First-principles data

According to r2SCAN+D3(BJ), SnSiS2Te2 (P21) has a median energy of the optical transitions of 4.908 eV and an energy of mixing from SiSTe and SnSTe in the P21/c structure of -0.305 meV/atom. At the r2SCAN meta-GGA level, the (110) surface of tetragonal Pb$_{3}$Sn$_{2}$SeTe$_{4}$ (I4/mmm) (9.5 Å thick film) shows an ionization potential of 4.38 eV. At the r2SCAN+D3(BJ) level, a neutral aluminum-on-zinc antisite defect (AlZn) in orthorhombic Ca$_{5}$Zn$_{2}$Al (Fmmm) (32-atom supercell, elemental reference states) shows a defect formation energy of 0.13 eV. According to HSE06 hybrid DFT, the (010) surface of monoclinic Y$_{3}$Sc$_{7}$ (C2/m) (9.4 Å thick film) has a calculated band gap of 0.00 eV. According to r2SCAN+rVV10, hexagonal MnNiSn (P6$_{3}$/mmc) has an energy of formation of -0.22 eV per atom. At the DFT (PBEsol) level, the (110) surface of L10 NiFe (P4/mmm) (3.5 Å thick film) shows a mean distance to the nearest neighbour of 2.402 Å, a distance between the film's outermost nuclei of 1.717 Å and a shortest distance between two atoms of 2.375 Å. According to HSE06 hybrid DFT, orthorhombic ZrMoSi$_{4}$C$_{6}$ (Pmm2) has a density of states within about 0.4 eV of the Fermi level of 0.125 states/eV per atom. At the DFT-LDA level, substitutional titanium on the scandium site (TiSc) in Heusler ScPd$_{2}$Sn (on 1 of 8 sublattice sites) shows a density of states within about 0.4 eV of the Fermi level of 0.491 states/eV per atom. At the HSE06 hybrid DFT level, CaGa3Al (I4mm) (remark: doubtful: it includes the strain energy of another functional's geometry) shows an energy of formation of -0.34 eV per atom. At the GAM level, substitutional iridium on the cobalt site (IrCo) (8-fold site) in tetragonal MnCo$_{3}$Ga$_{4}$ (P4/mmm) (on 1 of 12 sublattice sites) (remark: doubtful) shows a largest spin moment on one atom of 3.277 μB. At the HSE06 hybrid DFT level, tetragonal CdCoOS (P4/nmm) shows a calculated band gap of 0.00 eV. At the r2SCAN+SOC level, a neutral platinum vacancy (VPt) in orthorhombic Pt$_{2}$CuAl (Pmmm) (periodic cell with 32 atoms) shows a density of states within about 0.4 eV of the Fermi level of 0.262 states/eV per atom.